We ran M05 on RaPbCl6 [R-3] (on the lattice of RaSnCl6) and found that its calculated energy gap is 3.79 eV.